Simulation summary

formula	symmetry	system	method	result
copper	Fm-3m	Se atom adsorption on the (111) surface, unreconstructed, with the B step (close-packed, with a triangular microfacet), on the vicinal (332) surface with terraces 11.7 Å wide, one Se per 7.6 Å of step, with Se in the terrace's middle, in an hcp hollow, bonded to 3 Cu of the terrace	PBEsol	Δz above the unrelaxed top layer of the terrace 1.76 Å; shortest selenium-copper distance 2.33 Å
nickel	Fm-3m	foreign Ag atom on the (111) crystal face, unreconstructed, with the A step (close-packed, with a square microfacet), on the vicinal (557) surface with terraces 12.0 Å wide, one Ag per 7.3 Å of step, with Ag as an adatom on the terrace, in an fcc hollow	PBEsol	Δz above the unrelaxed top layer of the terrace 2.04 Å; shortest silver-nickel distance 2.53 Å
elemental ruthenium	P63/mmc	foreign Si atom on the (0001) crystal face, unreconstructed, with the B step (close-packed, with a triangular microfacet), on the vicinal (01-19) surface with terraces 10.5 Å wide on average, between A and B steps in turn, one Si per 8.1 Å of step, with Si in place of a top-layer Ru atom in the terrace's middle	PBEsol	Δz above the unrelaxed top layer of the terrace -0.10 Å; shortest silicon-ruthenium distance 2.57 Å
metallic silver	Fm-3m	Cl atom adsorption on the (111) surface, unreconstructed, with the B step (close-packed, with a triangular microfacet), on the vicinal (332) surface with terraces 13.2 Å wide, one Cl per 8.6 Å of step, with Cl in the terrace's middle, in an fcc hollow, bonded to 3 Ag of the terrace	PBEsol	Δz above the unrelaxed top layer of the terrace 1.91 Å; shortest chlorine-silver distance 2.57 Å
palladium	Fm-3m	foreign Cd atom on the (111) crystal face, unreconstructed, with the A step (close-packed, with a square microfacet), on the vicinal (557) surface with terraces 13.4 Å wide, one Cd per 8.2 Å of step, with Cd as an adatom on the terrace, in an fcc hollow	PBEsol	Δz above the unrelaxed top layer of the terrace 2.14 Å; shortest cadmium-palladium distance 2.67 Å